According to DFT-PBE, TiSn in #164 has a density of electronic states g(E) within roughly 0.2 eV on either side of the Fermi level of 0.925 states/eV per atom, a mean carrier speed at the Fermi energy of 2.626 10⁵ m/s, a spin polarisation near the Fermi level of -29.24 % and a highest spin magnetic moment among all atomic sites of 0.867 μ_B.